DFT results

| Compound | Space group | Case | Functional | Remark | Result |
|---|---|---|---|---|---|
| Mg<sub>3</sub>HgSe<sub>3</sub>Te | P3m1, #156 | ε<sub>biax</sub> = +2.4% in the (11-20) plane | HSE06 | - | lowest Γ-point phonon frequency excluding acoustic modes (imaginary reported as negative) 26.95 cm^-1 |
| GaInO<sub>3</sub> | Pcca, #54 | - | r²SCAN | - | density 6.356 g/cm^3; mean NN distance 1.870 angstrom; length of lattice vector a 5.159 angstrom; lattice constant b 4.970 angstrom; lattice parameter c 9.476 angstrom; average distance from the In site to its 4 nearest neighbors 2.132 angstrom |
| Sr<sub>4</sub>N<sub>2</sub>HI | R-3m, #166 | - | optB88-vdW | - | lowest Γ-point phonon frequency excluding acoustic modes (imaginary reported as negative) 46.25 cm^-1 |
| ZnAu<sub>2</sub>Y<sub>2</sub>La | I4mm, #107 | - | r2SCAN+SOC | - | DOS near E<sub>F</sub> (about ±0.4 eV) 0.681 states/eV per atom; ΔE<sub>mix</sub> vs. P4/mmm Y<sub>3</sub>Au<sub>2</sub>Zn and P4/mmm La<sub>3</sub>Au<sub>2</sub>Zn 19.74 meV/atom |
| ZrYF<sub>6</sub> | Fm-3m, #225 | +0.5% [110] uniaxial strain | OFR2 | - | DOS near E<sub>F</sub> (about ±0.2 eV) 0.958 states/eV per atom |
| SnPbGe2Si8 | P1 | +2.4% biaxial strain in the (010) plane, other dimensions held | PET-OMat-S (machine-learned potential) | without LO-TO splitting | maximum zone-center phonon frequency (no LO-TO splitting) 455 cm^-1 |
| PtCs<sub>2</sub>S<sub>2</sub> | Immm, #71 | - | r²SCAN | - | density 5.968 g/cm^3; mean NN distance 2.850 angstrom; length of lattice vector a 3.702 angstrom; lattice constant b 7.538 angstrom; lattice parameter c 10.47 angstrom; average distance from the Cs site to its 17 nearest neighbors 3.894 angstrom |
| CoNi5Mg2C2 | I4/mmm | - | PBEsol+SOC | - | computed energy band gap 0.00 eV |